HSE12s gives a (110)-oriented surface of Zr₂TiNb₂N₅ [I4mm, tetragonal] (8.8 Å thick) a density of states within about 0.2 eV of the Fermi level of 0.254 states/eV per atom.
DFT (PBEsol) gives the (110) surface of Nb2W6Mo3 [C2/m] (13.2 Å film) a density of states within about 0.2 eV of the Fermi level of 0.648 states/eV per atom.
TASK gives a (110)-oriented surface of CaYAuGe [F4̄3m, cubic] (7.5 Å thick) (remark: doubtful) a density of states within about 0.2 eV of the Fermi level of 0.154 states/eV per atom.
DFT (PBEsol) predicts that the (010) surface of Y6P5As [C2/m] (6.0 Å film) has a density of states within about 0.2 eV of the Fermi level of 0.405 states/eV per atom.
HSE06 hybrid DFT gives IrCo7Ni2 [C2/m] a density of states within about 0.2 eV of the Fermi level of 0.352 states/eV per atom, a spin polarisation near the Fermi level of -28.67 % and a largest spin moment on one atom of 2.079 μB.
DFT (PBEsol) gives a (100)-oriented surface of Pd₄Sn [Fdd2, orthorhombic] (9.6 Å thick) (remark: doubtful: the cells may differ in a second way, such as a distortion that only some of them made, so their differences needn't come from the stated change) a density of states within about 0.2 eV of the Fermi level of 0.572 states/eV per atom.
HSE06 hybrid DFT gives the (001) surface of Mg2La8In [C2/m] (7.6 Å film) a density of states within about 0.2 eV of the Fermi level of 0.923 states/eV per atom.
r²SCAN+SOC predicts that a (112̄0)-oriented surface of NiAuIn₂ [P3̄m1, trigonal] (4.2 Å thick) has a density of states within about 0.2 eV of the Fermi level of 0.606 states/eV per atom.
r2SCAN meta-GGA predicts that the (010) surface of Ta5Ru [Cmmm] (13.7 Å film) has a density of states within about 0.2 eV of the Fermi level of 0.865 states/eV per atom.
DFT-LDA predicts that RuNi₄Al₅ [P4/m, tetragonal] has a density of states within about 0.2 eV of the Fermi level of 0.437 states/eV per atom.
BLYP predicts that a (001)-oriented surface of Mg₆Pt₅Ag [P2/m, monoclinic] (13.7 Å thick) has a density of states within about 0.2 eV of the Fermi level of 0.285 states/eV per atom.
BEEF-vdW gives Ti3Pd7 [C2/m] a density of states within about 0.2 eV of the Fermi level of 0.775 states/eV per atom.
DFT (PBEsol) gives the (101) surface of HoCuAs2 [P4/nmm] (3.6 Å film) a density of states within about 0.2 eV of the Fermi level of 0.978 states/eV per atom, a spin polarisation near the Fermi level of -72.28 % and a largest spin moment on one atom of 3.549 μB.
DFT-LDA gives a (112̄0)-oriented surface of CoPd₂Ni [R3m, rhombohedral] (5.3 Å thick) a density of states within about 0.2 eV of the Fermi level of 1.520 states/eV per atom, a spin polarisation near the Fermi level of -77.21 % and a largest spin moment on one atom of 2.041 μB.
r²SCAN+rVV10 predicts that Ta₄Nb₅Rh [P4/mmm, tetragonal] has a density of states within about 0.2 eV of the Fermi level of 1.051 states/eV per atom.
DFT (PBEsol) gives a (100)-oriented surface of SrPd₂Ge₂ [I4/mmm, tetragonal] (6.6 Å thick) a density of states within about 0.2 eV of the Fermi level of 0.541 states/eV per atom.
DFT (PBEsol) gives a (100) film of Ca2Pd2Cu (about 7 Å thick (on the ordered crystal's own axes), with Sr for the outermost Ca) a density of states within about 0.2 eV of the Fermi level of 0.409 states/eV per atom.
HSE06 hybrid DFT gives a (100)-oriented film of BaAu₃Ge (with a thickness of about 12 Å, orientation given in the ordered crystal's own axes) a density of states within about 0.2 eV of the Fermi level of 0.350 states/eV per atom.
BEEF-vdW gives a (112̄0)-oriented film of KZrTe₂ (with a thickness of about 8 Å, orientation given in the ordered crystal's own axes) a density of states within about 0.2 eV of the Fermi level of 0.588 states/eV per atom.
HSE06 hybrid DFT predicts that a (111)-oriented film of CoPt₃ (thickness ~11 Å, Fe replacing the outermost Co atoms) has a density of states within about 0.2 eV of the Fermi level of 0.486 states/eV per atom, a spin polarisation near the Fermi level of -4.76 % and a largest spin moment on one atom of 3.779 μB.
DFT (PBEsol) predicts that the (110) surface of OsAl [Pm-3m] (6.4 Å film) has a density of states within about 0.2 eV of the Fermi level of 0.995 states/eV per atom.
r2SCAN meta-GGA predicts that a (100)-oriented film of Y₂Ni₂Sn (ca. 7 Å thick, in the ordered crystal's own setting, outermost Ni sites occupied by Cu) has a density of states within about 0.2 eV of the Fermi level of 0.537 states/eV per atom.
BEEF-vdW gives the (100) surface of ScZr2Co [Pnma] (15.4 Å film) a density of states within about 0.2 eV of the Fermi level of 1.280 states/eV per atom.
HSE06 hybrid DFT gives a (112̄0)-oriented surface of Pt₂AgB [R3m, rhombohedral] (7.6 Å thick) a density of states within about 0.2 eV of the Fermi level of 0.295 states/eV per atom.